Calculated properties

Formula & Symmetry & System & Theory & Remark & Result \\
\hline
HfTa2Nb2C5 & Cm & N substituting for C (next to 3 Nb and 3 Ta), 1 in 15 & r2SCAN+SOC & doubtful: it includes the strain energy of another functional's geometry & substitution energy -0.99 eV \\
TeSe$_{11}$ & C2 & - & DFT (LDA) & doubtful & hole mass (harmonic mean over directions) 0.357 m_e \\
Pd$_{3}$CuSn$_{4}$ & P$\bar{3}$m1 & - & r2SCAN+D3(BJ)-ATM & - & formation energy -0.39 eV/atom \\
ordered Si$_{1.5}$Ge$_{0.5}$C & I$\bar{4}$m2 & $\mathrm{P_{Ge}}$ center, substitution level 1/5 & DFT-PBEsol & - & density of states within about 0.4 eV of the Fermi level 0.161 states/eV per atom \\
CaCuAlSb$_{2}$ (11$\bar{2}$0) surface & P3m1 & 6.6-Å-thick slab & DFT-PBE & doubtful: the gap is so narrow that the bands may be crossed or inverted & calculated band gap 0.10 eV \\
fluorite-type nickel disilicide & - & $\mathrm{Ru_{Ni}}$ center, substitution level 1/8 & DFT-PBE & - & density of states within about 0.4 eV of the Fermi level 0.277 states/eV per atom \\
α-ZnP2 & P43212 & (001) surface, 18.4 Å film & HSE06@PBE & - & ionization energy 5.46 eV \\
FeNiB & Ima2 & (010) surface, 5.0 Å film & DFT-PBEsol & - & mean distance to the nearest neighbour 2.005 Å; distance between the film's outermost nuclei 4.058 Å; shortest distance between two atoms 1.957 Å \\
ordered Al$_{0.2}$Sc$_{0.8}$N (100) surface & I4/m & 13.9-Å-thick slab & DFT-HSE06 & - & ionization energy 4.20 eV \\
MgSnN2 & P3m1 & under -2% of biaxial strain in the (0001) plane & DFT-PBE & - & calculated gap between filled and empty levels 0.000 eV \\
dhcp Pd & P63/mmc & (10-10) surface, 9.5 Å film & DFT-PBEsol & - & mean distance to the nearest neighbour 2.688 Å; distance between the film's outermost nuclei 8.045 Å; shortest distance between two atoms 2.683 Å \\
Chevrel-phase lanthanum molybdenum sulfide & - & neutral $\mathrm{S_{i}}$ center, 30-atom cell, μ$_{i}$ = μ$_{i}$(pure element) & DFT-PBE & - & formation energy 1.87 eV \\